First-principles data

[MACE-MPA-0 (machine-learned potential)] rhombohedral TiTaC [R3m, No. 160] (remark: without LO-TO splitting): top zone-centre optical mode = 551 cm-1
[DFT-r2SCAN] monoclinic Cs2AlGaS4 [C2, No. 5], (001) plane strained biaxially by +2.4% (remark: doubtful): hole effective mass (harmonic mean over directions) = 2.473 m_0